Simulation summary

crystal  method  remark  incorporation energy of F in place of Al (F supplied by gaseous HF minus ½ H₂, displaced atom going to crystalline Al) [eV]  energy of segregation from the corresponding site 4.2 Å deep to this site (negative if favorable) [eV]
F in place of one Al atom 2.1 Å below the Al/Ru-terminated RuAl(110) surface  r2SCAN+rVV10 on rescaled rev-vdW-DF2 geometries  the same calculation in rev-vdW-DF2 missed its lab check on pure metals; the slab may have a lower magnetic state  5.72  -0.19